Calculated properties

Cd2ScGe (space group P4/mmm) | DFT (LDA) | formation energy from the elements: -0.38 eV per atom
cubic InCu4Ca (space group F-43m) | hybrid DFT (HSE06) | formation energy from the elements: -0.20 eV per atom
tetragonal Ga4MgAgLa (space group P4/mmm) | PET-OMAD-S (machine-learned potential) | formation energy from the elements: -0.27 eV per atom
monoclinic IrLi4O4 (space group C2/m) | hybrid DFT (HSE06) (remark: not the ground state) | formation energy from the elements: -1.45 eV per atom
trigonal AlVC2 (space group P3m1) | DFT-PBEsol | formation energy from the elements: 0.11 eV per atom
orthorhombic LiGeNO (space group Pmmn) | DFT-PBEsol | formation energy from the elements: -1.11 eV per atom
rhombohedral ordered In0.5Ga0.5Se (space group R-3m) | PET-OMAD-S (machine-learned potential) | formation energy from the elements: -0.41 eV per atom
tetragonal Sn2NbTa2 (space group P4/mbm) | hybrid DFT (HSE06) | formation energy from the elements: 0.16 eV per atom